DFT results

formula  symmetry  case  method  result
Sr$_3$GaN$_3$  P6$_3$/m  temperature: 300  Boltzmann equation in PET-MAD, on a structure that the potential relaxed and DFT didn't  share of the lattice thermal conductivity that is tunnelling between modes at 300 K by the Boltzmann equation in a learned potential 3 %; share of the heat-carrying phonons' scattering that is by four-phonon collisions at 300 K by the Boltzmann equation in a learned potential 5 %; free path beyond which half of the heat is carried at 300 K by the Boltzmann equation in a learned potential 44.6 nm
Li3VO4  Pmn21  gap: G0W0  the Bethe-Salpeter equation (on r2SCAN's bands)  binding energy of the lowest singlet exciton by the Bethe-Salpeter equation 2.808 eV; height of the first bright exciton above the lowest singlet 328 meV; separation of the lowest singlet from the first that isn't dark 318 meV; total oscillator strength of the first bright exciton 0.23 per nm³; best-polarised oscillator strength of the first bright exciton 0.7 per nm³; height of the lowest singlet exciton above the lowest triplet 367.0 meV
LuAgCd$_2$Se$_4$  P3m1  -  r2SCAN+rVV10  formation energy -1.01 eV/atom
Cs$_3$BiS$_4$  R3c  -  DFT (r2SCAN)  volume 38.3 Å³/atom
AuCrSeS  R3m  -  DFT (r2SCAN)  theoretical least direct gap 1.59 eV
AgCd$_2$NbF$_6$  R-3  -  DFT (r2SCAN)  least plasma energy over polarisations 0.29 eV; share of sunlight that a flat surface absorbs 37 %; plasmonic quality −ε1/ε2 at 633 nm 3.71; reflectance at 633 nm 65 %; transmittance of daylight through a film 10 nm thick 90 %
LiMgF$_3$  R-3  -  DFT (r2SCAN)  volume 10.1 Å³/atom
Tl2Hg3SeS3  Cc  -  r2SCAN+rVV10  volume 26.0 Å³/atom
Cs$_2$YInH$_6$  Fm-3m  -  DFT (r2SCAN)  electron effective mass 0.72 m_e
YbRh$_2$Ge$_2$  I4/mmm  -  DFT (PBEsol)  ratio of the highest to the lowest resistivity by direction 2.06; phonon-limited resistivity at 300 K along the best direction 8.44 μΩ cm; resistivity at 300 K of a square wire 8 nm wide 19.5 μΩ cm; Drude lifetime of the electrons at 300 K 25.6 fs; plasma energy in PBEsol 3.85 eV; phonon-limited resistivity at 77 K by Ziman's formula 2.20 μΩ cm
YTh$_2$Se$_4$  C2/m  -  r2SCAN+rVV10  formation energy -1.93 eV/atom
Sc2Zr3Sb3  P63/mcm  -  DFT (PBEsol)  density 7.02 g/cm³; states at Fermi level 0.95 per eV per atom
LiLuNiSn  F-43m  -  r2SCAN+rVV10  density 9.13 g/cm³; energy above competing phases -27 meV/atom; cohesive energy 4.26 eV/atom
NaSrP  P-62m  -  hybrid DFT (HSE06)  magnetic moment 0.00 μB/atom
K$_7$Nb$_6$SbO$_{21}$  Cm  treated as non-magnetic  DFT (r2SCAN)  formation energy -2.63 eV/atom
Li$_2$Sn$_2$Ge  P4/mbm  -  DFT (r2SCAN)  density 5.15 g/cm³; energy above competing phases 199 meV/atom; cohesive energy 2.77 eV/atom; states at Fermi level 0.30 per eV per atom
ThCoH$_5$  R32  -  DFT (r2SCAN)  volume 8.8 Å³/atom
SrMnHgP$_2$  P2$_1$/m  -  DFT (r2SCAN)  formation energy -0.73 eV/atom
lithium bismuthate  R3c  temperature: 300  Boltzmann equation in r2SCAN  mean lattice thermal conductivity in r2SCAN at 300 K 9.86 W/(m K)
KNa$_2$MgP  P4/nmm  -  r2SCAN+rVV10  width of the clear window above the lowest plasmon 0.33 eV; width of the hyperbolic range of photon energy 0.63 eV; chroma C* 15; lightness L* 64; redness a* -3; yellowness b* 14
Pt$_3$HgTl$_2$  P6/mmm  -  DFT (r2SCAN)  formation energy -0.14 eV/atom
CuAlP$_4$  P4$_3$  -  r2SCAN, of the electrons alone, at long wavelengths  refractive index 3.231; birefringence 0.113
GaSi2P  Pmn21  -  DFT (r2SCAN)  magnetic moment 0.00 μB/atom
(H$_3$O)LiSeO$_4$  P1  -  DFT (r2SCAN)  density 2.50 g/cm³; energy above competing phases 17 meV/atom; cohesive energy 3.65 eV/atom